First-principles data

When delta-AuSn (+1% [11$\bar{2}$0] uniaxial strain) is calculated with HSE12s, the wavenumber of the lowest-lying optical phonon at the Brillouin zone centre (negative if imaginary) is 48.79 cm^-1.
We ran DFT (r2SCAN) on LaAu2GeSi (I4mm) and found that its wavenumber of the lowest-lying optical phonon at the Brillouin zone centre (negative if imaginary) is 42.44 cm^-1.